Zr2CSe (R3m) | r2SCAN | plasma frequency 1.73 eV | rms Fermi velocity 4.07 ×10⁵ m/s | resistivity times mean free path 69.7 ×10⁻¹⁶ Ω m² | lowest plasma frequency 1.37 eV | highest plasma frequency 1.89 eV | resistivity times mean free path along best axis 60.3 ×10⁻¹⁶ Ω m²
B2Pd2Rh3 (#12) | r2SCAN | plasma frequency 3.86 eV | rms Fermi velocity 2.99 ×10⁵ m/s | resistivity times mean free path 11.5 ×10⁻¹⁶ Ω m² | lowest plasma frequency 3.10 eV | highest plasma frequency 4.66 eV | resistivity times mean free path along best axis 8.28 ×10⁻¹⁶ Ω m²
Ge3Pd2Sc (#139) | r2SCAN | plasma frequency 3.62 eV | rms Fermi velocity 4.51 ×10⁵ m/s | resistivity times mean free path 19.0 ×10⁻¹⁶ Ω m² | lowest plasma frequency 1.62 eV | highest plasma frequency 4.28 eV | resistivity times mean free path along best axis 13.6 ×10⁻¹⁶ Ω m²
Ag3MgSc5 (#193) | r2SCAN | plasma frequency 1.95 eV | rms Fermi velocity 1.65 ×10⁵ m/s | resistivity times mean free path 23.8 ×10⁻¹⁶ Ω m² | lowest plasma frequency 1.76 eV | highest plasma frequency 2.30 eV | resistivity times mean free path along best axis 17.0 ×10⁻¹⁶ Ω m²